Computed values

r2SCAN+rVV10 run on Fe(110) on TaN-ended TaN(11−21) (ε-TaN structure) finished: separation work = 3.51 J m⁻², adhesion energy Wad (capped at twice the metal's surface energy) = 3.51 J m⁻², wetting angle = 76.3 deg, interfacial separation = 1.99 Å
r2SCAN+rVV10 with HSE06 band edges run on P63/mmc C(0001) on Pnma BiCuS2(001) (remark: this method failed a lab check: a barrier's change between two metals on one substrate) finished: n-type Schottky barrier height = -0.139 eV, p-type Schottky barrier height = 1.34 eV